Computed values

According to LAK on r2SCAN geometries, an O atom (bonded to 3 In and 1 Zn; 2.92 Å from the defect) at an O vacancy with one H 2.8 Å away (charge -1; as H on metal; the missing O was bonded to 2 In and 1 Zn; the metals nearest to the vacant site are In at 1.8 Å, Zn at 1.9 Å, In at 2.5 Å, Zn at 2.7 Å and In at 3.6 Å) in amorphous In-Zn oxide (In:Zn = 5:1) (remark: such values missed their lab check; a learned potential made the glass; it may ionize in a larger cell; metals trap two of the electrons, and in HSE06 such forms are almost never as stable as charge +1) has a ¹⁷O C_Q of -2.47 MHz.
At the LAK on r2SCAN geometries level, an O atom (bonded to 4 In at 2.11 to 2.28 Å) in amorphous In-Ga-O with In:Ga = 3:1 (defect-free, quenched sample 6) (remark: such values missed their lab check; a learned potential made the glass) shows a ¹⁷O C_Q of -1.14 MHz.
According to LAK on r2SCAN geometries, an O atom (bonded to 1 In and 3 Zn; 3.56 Å from the defect) at interstitial H (charge -1; as H on metal; nearest metals Zn at 1.7 Å, In at 1.9 Å, Zn at 2.8 Å, Zn at 3.0 Å and Zn at 3.4 Å) in amorphous In-Zn-O with In:Zn = 2:1 (remark: such values missed their lab check; a learned potential made the glass; usually not the lowest form at this charge; includes a lasting rearrangement of the glass) has a ¹⁷O C_Q of 3.12 MHz.
At the HSE06 on r2SCAN geometries level, an O atom (bonded to 2 In and 2 Zn; 3.61 Å from the defect) at an O vacancy holding one H (charge +1; as H on metal; the missing O was bonded to 2 In and 2 Zn; nearest metals Zn at 1.7 Å, In at 2.0 Å, In at 2.6 Å, Zn at 2.8 Å and Zn at 3.0 Å) in amorphous oxide with a metal composition of In:Ga:Zn = 5:1:6 (remark: such values missed their lab check; a learned potential made the glass) shows a ¹⁷O C_Q of 2.04 MHz.
According to LAK on r2SCAN geometries, an O atom (neighbours Zn at 1.97 Å (which has 4 O), In at 2.05 Å (4 O), In at 2.17 Å (6 O), Zn at 2.44 Å (5 O); 2.22 Å from the defect) at an O vacancy (charge +2; the missing O was bonded to 2 In, 1 Ga and 1 Zn; nearest metals Zn at 2.0 Å, Ga at 2.5 Å, In at 2.6 Å, In at 2.7 Å and Ga at 2.8 Å) in amorphous In-Ga-Zn oxide (In:Ga:Zn = 2:1:2) (remark: such values missed their lab check; a learned potential made the glass) has a ¹⁷O C_Q of -3.44 MHz and an asymmetry parameter of the nuclear quadrupole interaction of 0.82.
According to r2SCAN, an O atom (bonded to 1 Ga and 2 Zn; 2.88 Å from the defect) at an O vacancy holding two H (charge 0; as two H on metals; the missing O was bonded to 4 Zn; nearest metals Zn at 1.6 Å, Zn at 2.1 Å, Zn at 2.1 Å, Zn at 2.7 Å and Zn at 3.5 Å) in amorphous Ga-Zn oxide (Ga:Zn = 1:5) (remark: such values missed their lab check; a learned potential made the glass; includes a lasting rearrangement of the glass) has a ¹⁷O C_Q of 4.87 MHz and an asymmetry parameter of the nuclear quadrupole interaction of 0.45.
According to LAK on r2SCAN geometries, an O atom (bonded to 3 In; 3.93 Å from the defect) at interstitial H (charge -1; as H on metal; nearest metals In at 1.8 Å, In at 2.0 Å, In at 2.1 Å, Ga at 3.2 Å and In at 3.5 Å) in amorphous In-Ga-O with In:Ga = 2:1 (remark: such values missed their lab check; a learned potential made the glass; usually not the lowest form at this charge) has a ¹⁷O C_Q of 4.82 MHz.
At the HSE06 on r2SCAN geometries level, an O atom (bonded to 2 In and 2 Zn; to 3 In and 1 Zn without the defect; 2.53 Å from the defect) at an O vacancy with one H 3.3 Å away (charge -1; as H on metal; the missing O was bonded to 3 In and 1 Zn; the metals nearest to the vacant site are In at 1.7 Å, In at 2.1 Å, In at 2.5 Å, In at 2.7 Å and Zn at 3.7 Å) in amorphous oxide with a metal composition of In:Ga:Zn = 3:1:2 (remark: such values missed their lab check; a learned potential made the glass; it may ionize in a larger cell; metals trap two of the electrons, and in HSE06 such forms are almost never as stable as charge +1) shows a ¹⁷O C_Q of 2.90 MHz.